We ran rev-vdW-DF2 on the reaction CC(O)CC(C)O* → CC(O)CCO* + C* on Mo(321) (remark: not checked against measurements) and found that its surface reaction energy ΔE, each adsorbate in its own cell is -0.07 eV.
When the reaction C6H13S* → C6H13* + S* at a full inhibitor layer of hexanethiol (bound by HexSH → C6H13S* + ½ H2; 5.7 per nm²) on bare Ru(0001) (1.57 nm² cell) is calculated with r2SCAN+rVV10 (remark: this method missed its lab check on layers' densities and losses; the products may lie far above their lowest places), the reaction energy ΔE, products in the adsorbed state is 0.45 eV.